When TiNbMoRh (P4mm) is calculated with r2SCAN meta-GGA, the Nb quadrupolar coupling magnitude is 7.09 MHz, the Nb NQR frequency ν_NQR (highest line) is 1.18 MHz, the Mo-site Vzz is 7.83 ×10²¹ V/m², the EFG asymmetry parameter η at the Mo site is 0.00, the Mo quadrupolar coupling magnitude is 4.16 MHz and the Mo NQR frequency ν_NQR (highest line) is 1.25 MHz.